ZnAl2Se3S (space group Cm)
functional: HSE06 hybrid DFT
calculated band gap: 3.11 eV

BaHg2 (space group Imma)
functional: MN15-L
calculated band gap: 0.00 eV

chalcopyrite zinc silicon phosphide (space group I-42d), at 2.5 GPa
functional: DFT (PBEsol)
calculated band gap: 1.10 eV
measured: ZnSiP2 (I-42d) at ambient pressure: band gap = 2.2 eV (approximate value)

Ta2W2O11 (space group R-3m)
functional: DFT (PBEsol)
calculated band gap: 2.81 eV

GaAl2As3 (space group P31m)
functional: TPSS
calculated band gap: 1.30 eV

AlGa3CO4 (space group Cc)
functional: HISS
calculated band gap: 5.24 eV

h-MgO (space group P63/mmc), at 2 GPa
functional: r2SCAN0
calculated band gap: 6.27 eV
measured: MgO (phase not stated) at ambient pressure: band gap = 7.8 eV (bulk value, approximate)

cubic sodium antimonide, biaxially strained by +2.25% in the (001) plane, cell otherwise fixed
functional: r2SCAN meta-GGA
calculated band gap: 1.02 eV
measured: Na3Sb (hexagonal, Na3As type, P63/mmc): band gap = 1.1 eV (n-type)